First-principles data

crystal	symmetry	system	method	remark	result
chalcopyrite ZnSiAs2	I-42d	Al on Si's site	HSE06	-	acceptor level (0/−1) above E_v 0.03 eV; acceptor level (0/−1) below E_c 1.74 eV
wurtzstannite Cu₂HgGeS₄	-	S-site N (N_S), crystallographic site 2a located at 0, 0.71, 0.65	r2SCAN with HSE06 band edges	-	no. of unpaired electrons for defect charge 0 1; no. of unpaired electrons for defect charge -1 0.00
CdBeTe₂	I4̄2d	Be-site Li (Li_Be), at the defect's most favorable μ limit	r2SCAN+rVV10 with HSE06 band edges	-	formation energy E_f of the defect with charge 0 for a Fermi level at the top of the valence band 1.09 eV; formation energy E_f of the defect with charge -1 for a Fermi level at the top of the valence band 1.19 eV
4H-silicon carbide	P6₃mc	Ge–S defect pair (Ge_Si–S_C)	r2SCAN	-	double donor level (+2/+1) above E_v 2.09 eV; donor level (+1/0) above E_v 2.35 eV
Pd₅InP(001) slab	P4/mmm	terminated by 2 Pd, with P beneath	r2SCAN	-	work function Φ 5.0 eV
YCoGe	Pnma	neutral Y vacancy (V_Y), Y-rich	r2SCAN	-	defect formation energy 3.5 eV
Ba₁₃Sn₈Si₆As₂₂	I4̄2m	As antisite on the Si site (As_Si), Wyckoff 4d, x = 0, y = 0.5, z = 0.25	r2SCAN+rVV10 with HSE06 band edges	-	no. of unpaired electrons for defect charge +1 0.00; no. of unpaired electrons for defect charge 0 1; no. of unpaired electrons for defect charge -1 0.00
BaCaO₂	Pnma	O vacancy (V_O), Wyck. 4c, x/a = 0.16, y/b = 0.25, z/c = 0.75	DD-RSH-CAM	further charges may be stable	double donor level (+2/+1) above E_v 3.28 eV; double donor level (+2/+1) below E_c 2.38 eV; donor level (+1/0) above E_v 4.56 eV; donor level (+1/0) below E_c 1.10 eV
SnGeO₄	Cmmm	Ge antisite on the Sn site (Ge_Sn)	r2SCAN with HSE06 band edges	-	no. of unpaired electrons for defect charge +1 1; no. of unpaired electrons for defect charge 0 0.00
ZB gallium arsenide	-	N–S defect pair (N_As–S_As)	r2SCAN	the host may rearrange around N_As–S_As(-1)	metastable acceptor level (0/−1) above E_v 1.00 eV
GaSb₀.₀₂₂N₀.₉₇₈	F4̄3m	random-alloy phase	r2SCAN	-	mean atomic volume 12 Å³/atom
Ba2Ti3O8	C2/m	(31-1) surface, ending in O over O and Ti	r2SCAN	-	outward displacement of the outermost O atoms relative to the slab centre -0.06 Å
Sr₂Bi(101) slab	I4/mmm	Sr-terminated, with Sr and Bi beneath and, on the other side, Sr-terminated, with Bi beneath	r2SCAN+rVV10	-	γ_avg 0.60 J/m^2; mean tensile surface stress averaged over in-plane directions 0.4 N/m
CdGa₄Sb₄S(011̄20) slab	R3m	CdS-terminated, with Ga₄Sb₄ beneath, from the bulk band edges	r2SCAN+rVV10	-	IP 4.7 eV
huntite-type holmium aluminum borate	-	O vacancy (V_O), 18f (0.03, 0.22, 0.19)	HSE06	4f levels left out	transition level (+2/0) above E_v 4.16 eV; transition level (+2/0) below E_c 3.37 eV
Ni2VSn	C2/m	(100) surface, ending in half a plane of Sn over Ni	r2SCAN	-	site-projected magnetic moment of the outermost V atoms 1.40 Bohr magnetons